At the HISS level, the (101) surface of MgZrN2 (space group I41/amd) (12.0 Å film) shows an ionisation energy of 5.22 eV.

According to PBEsol, the (11-20) surface of TlGeSbBr6 (space group P312) (3.6 Å film) has an ionisation energy of 6.32 eV.

According to HSE06, the (010) surface plane of AgFrS (space group Cmcm, orthorhombic) (slab thickness = 13.7 Å) has an ionisation energy of 4.10 eV.

According to WC, the (11-20) surface of MgHgS2 (space group R-3m) (5.9 Å film) has an ionisation energy of 5.20 eV.

According to HSE06, the (100) surface of PbB2Se4 (space group I422) (7.4 Å film) has an ionisation energy of 6.08 eV.

At the r2SCAN+rVV10 level, the (010) surface of ThZrTiO6 (space group Cm) (3.9 Å film) shows an ionisation energy of 7.00 eV.

At the WC level, the (010) surface plane of AlAsInP (space group Cm, monoclinic) (slab thickness = 8.2 Å) shows an ionisation energy of 5.26 eV.

According to WC, a sheet of BrHHfSe (remark: doubtful) has an ionisation energy of 6.10 eV.